Calculated properties

| Formula | System | Functional | Remark | Initial-state contribution to the O 1s binding energy shift from the average over O atoms in the defect-free film [eV] | Change in the atom's initial-state O 1s binding energy on introducing the defect [eV] |
|---|---|---|---|---|---|
| amorphous InGaZnO4 of low density (5.24 g/cm³) | O atom (bonded to 1 In and 2 Zn; 3.60 Å from the defect) at an O vacancy (charge 0; the missing O was bonded to 1 Ga and 3 Zn; nearest metals Ga at 1.6 Å, Zn at 1.7 Å, Zn at 2.5 Å, Zn at 2.6 Å and Zn at 3.7 Å) | r2SCAN | not checked against measurements; a learned potential made the glass; with the core hole its sign may differ | -0.53 | 0.22 |